DFT results

When the (10-14) surface of NiCoO2 (R-3m) is calculated with the study of adsorption in HSE06+D4 (starting from r2SCAN's structures), the O adsorption energy (HSE06+D4) is 3.20 eV.